Calculated properties

| Formula | Space group | System | Theory | Remark | Result |
|---|---|---|---|---|---|
| Si₀.₅Ge₀.₅(001) channel strained to Si with HfO₂/SiO₂ as gate dielectric | - | Si atom (bonded to 1 O at 1.65 Å, 1 Cl at 2.07 Å, 1 Si at 2.31 Å and 1 Ge at 2.32 Å; bonded to the added Cl; 0.8 Å into the Si0.5Ge0.5 from the Si0.5Ge0.5/SiO2 interface at the channel's upper face) at a Si dangling bond (backed by one Ge, one O and one Si) with added Cl (charge 0; 0.2 Å into the Si0.5Ge0.5 from the Si0.5Ge0.5/SiO2 interface at the channel's upper face) in a stack | HSE06 ΔSCF | atoms' shifts narrowly missed their lab check; one small model of the interface; the alloy is an ordered stand-in; the frozen core made Si's shifts 12% too large in test molecules | core-level Si 2p binding-energy shift (relative to the same atom without the defect) 0.72 eV |
| 4H-SiC | - | nearest-neighbor Ti_Si–Cᵢ pair, 4H polytype, charge +2, on the Si site with 4 C at 1.88 to 1.89 Å and the C site with 4 Si at 1.89 Å, atom: Si with 4 C at 1.84 to 1.89 Å, 1.9 Å from the defect | PBEsol ΔSCF on r2SCAN geometries | such values missed their lab check; the frozen core may make Si's shifts 10 to 20% too large | core-level Si 2p binding-energy shift (relative to the same site in the perfect crystal) 1.08 eV; core-level Si 2p binding-energy shift (relative to the mean over Si's sites in the perfect crystal) 1.10 eV |
| β-Si3N4 | P63/m | Si on N's site next to Ti on Si's site, charge +1, on the N site with 3 Si at 1.73 Å, atom: Si with 1 N at 2.02 Å, 2 Si at 2.21 Å and 1 Ti at 2.43 Å, part of the defect | PBEsol ΔSCF on r2SCAN geometries | such values missed their lab check; the frozen core may make Si's shifts 10 to 20% too large | core-level Si 2p binding-energy shift (relative to the perfect crystal) -2.12 eV |
| SiO₂ on 4H-SiC(0001) and (000-1) | - | Si atom (bonded to 3 C at 1.87 to 2.01 Å; 1.8 Å from the defect's centre; 3.5 Å into the 4H-SiC from the interface at the Si face (0001) of 4H-SiC) at a C vacancy (charge 0; 3.8 Å into the 4H-SiC from the interface at the Si face (0001) of 4H-SiC) in a stack | PBEsol ΔSCF on HSE06 geometries | atoms' shifts narrowly missed their lab check; one small model of the interface; the frozen core made Si's shifts 12% too large in test molecules | core-level Si 2p binding-energy shift (relative to the same atom without the defect) -0.16 eV; initial-state part of the Si 2p shift (relative to the same atom without the defect) 0.36 eV; final-state (screening) part of the Si 2p shift (relative to the same atom without the defect) -0.52 eV |
| Si(110)–SiO₂ interface | - | Si atom (bonded to 4 O at 1.59 to 1.63 Å; bonded to the added O; 4.3 Å into the amorphous SiO2 from the interface) at a Si dangling bond (backed by three O) with added OH (charge 0; 4.5 Å into the amorphous SiO2 from the interface) in a stack | r2SCAN ΔSCF on HSE06 geometries | atoms' shifts narrowly missed their lab check; one small model of the interface; the frozen core made Si's shifts 12% too large in test molecules | core-level Si 2p binding-energy shift (relative to the same atom without the defect) 0.26 eV |
| hexagonal La₂O₃ | P-3m1 | nearest-neighbor Si_La–Hᵢ pair, charge -2, atom: Si with 3 O at 1.71 to 1.81 Å and 1 La at 3.22 Å, part of the defect | r2SCAN ΔSCF | such values missed their lab check; the frozen core may make Si's shifts 10 to 20% too large | core-level Si 2p binding-energy shift (relative to Si on La's site at charge +1) -1.78 eV; initial-state part of the Si 2p shift (relative to Si on La's site at charge +1) -1.18 eV; final-state (screening) part of the Si 2p shift (relative to Si on La's site at charge +1) -0.60 eV |
| Si(001)–Si₄O₅N₂ interface | - | Si atom (bonded to 2 O at 1.62 to 1.63 Å and 2 Si at 2.37 to 2.42 Å; bonded to the added O; 0.9 Å into the Si from the interface) at a regular Si-Si bond with added O (charge 0; 0.9 Å into the Si from the interface) in a stack | PBEsol ΔSCF on HSE06 geometries | atoms' shifts narrowly missed their lab check; one small model of the interface; the frozen core made Si's shifts 12% too large in test molecules | core-level Si 2p binding-energy shift (relative to the same atom without the defect) 0.55 eV; initial-state part of the Si 2p shift (relative to the same atom without the defect) 0.15 eV; final-state (screening) part of the Si 2p shift (relative to the same atom without the defect) 0.40 eV |
| o-Hf₀.₅Zr₀.₅O₂(100)/a-SiO₂ heterostructure | - | Si atom (bonded to 4 O at 1.60 to 1.63 Å; 2.9 Å from the defect's centre; 4.3 Å into the amorphous SiO2 from the interface) at an O vacancy (charge +2; 1.9 Å into the amorphous SiO2 from the interface) in a stack | PBEsol ΔSCF on HSE06 geometries | atoms' shifts narrowly missed their lab check; one small model of the interface; the alloy is an ordered stand-in; includes a wider rearrangement of the stack; atoms move off their sites; the defect has rebonded away from its first site; the frozen core made Si's shifts 12% too large in test molecules | core-level Si 2p binding-energy shift (relative to the mean line inside the amorphous SiO2 without the defect) 0.38 eV; initial-state part of the Si 2p shift (relative to the mean line inside the amorphous SiO2 without the defect) 0.44 eV; final-state (screening) part of the Si 2p shift (relative to the mean line inside the amorphous SiO2 without the defect) -0.06 eV |
| a-SiO₂-coated a-InGaZnO₄ | - | Si atom (bonded to 3 O at 1.56 to 1.59 Å; 4.1 Å from the defect's centre; 0.6 Å into the amorphous SiO2 from the interface) at an O vacancy with added S (charge +6; 2.8 Å into the amorphous InGaZnO4 from the interface) in a stack | r2SCAN ΔSCF on HSE06 geometries | atoms' shifts narrowly missed their lab check; one small model of the interface; includes a wider rearrangement of the stack; an unsure alignment; atoms move off their sites; the passivant doesn't stay bonded at the defect; the frozen core made Si's shifts 12% too large in test molecules | core-level Si 2p binding-energy shift (relative to the mean line inside the amorphous SiO2 without the defect) 1.19 eV |
| pseudomorphic Si on Si0.75Ge0.25(001) | - | Si atom (bonded to 4 Si at 2.36 to 2.37 Å; 4.1 Å from the defect's centre; 0.7 Å into the Si from the interface) at interstitial H (charge +1; 1.3 Å into the Si from the interface) in a stack | HSE06 ΔSCF | atoms' shifts narrowly missed their lab check; one small model of the interface; the frozen core made Si's shifts 12% too large in test molecules; includes this model's interface dipole | core-level Si 2p binding-energy shift (relative to the mean line inside the Si0.75Ge0.25 without the defect) 0.31 eV |
| amorphous SiO₂ sandwiched between Mo(110) electrodes with 1.8 additional O atoms/nm² | - | Si atom (bonded to 3 O at 1.64 to 1.70 Å and 1 N at 1.74 Å; bonded to the added N; 3.0 Å into the amorphous SiO2 from the electrode's outer plane) at N on O's site (1.5 Å outside the electrode's outer plane) in a stack | r2SCAN ΔSCF | atoms' shifts narrowly missed their lab check; one small model of the interface; the stack has a lower, rebuilt form; the frozen core made Si's shifts 12% too large in test molecules | core-level Si 2p binding-energy shift (relative to the same atom without the defect) -0.35 eV |
| a-ZrO₂-coated a-SiO₂ | - | Si atom (bonded to 3 O at 1.63 to 1.68 Å and 1 Si at 2.58 Å; 1.4 Å from the defect's centre; 2.0 Å into the amorphous SiO2 from the interface) at an O vacancy (charge 0; 3.1 Å into the amorphous SiO2 from the interface) in a stack | PBEsol ΔSCF on HSE06 geometries | atoms' shifts narrowly missed their lab check; one small model of the interface; the frozen core made Si's shifts 12% too large in test molecules | core-level Si 2p binding-energy shift (relative to the mean line inside the amorphous SiO2 without the defect) -0.43 eV; initial-state part of the Si 2p shift (relative to the mean line inside the amorphous SiO2 without the defect) 0.36 eV; final-state (screening) part of the Si 2p shift (relative to the mean line inside the amorphous SiO2 without the defect) -0.79 eV |
| (110) silicon with HfO₂ over an interlayer of SiO₂ | - | Si atom (bonded to 3 O at 1.63 to 1.73 Å; 1.4 Å from the defect's centre; 0.9 Å into the amorphous SiO2 from the SiO2/HfO2 interface nearest the channel's upper face) at an O vacancy (charge 0; 1.0 Å into the amorphous SiO2 from the SiO2/HfO2 interface nearest the channel's upper face) in a stack | HSE06 ΔSCF | atoms' shifts narrowly missed their lab check; one small model of the interface; the frozen core made Si's shifts 12% too large in test molecules; includes this model's interface dipole | core-level Si 2p binding-energy shift (relative to the mean line inside the Si without the defect) 2.38 eV |